Simulation summary

Calculations on cubic YOH (space group F-43m, No. 216) with DFT (LDA) yield a Γ-point frequency of the computational cell's topmost phonon branch of 1103 cm⁻¹.
With LDA+U, we obtain for MgCdS2 (space group I-42d) a Γ-point frequency of the computational cell's topmost phonon branch of 359.5 cm⁻¹.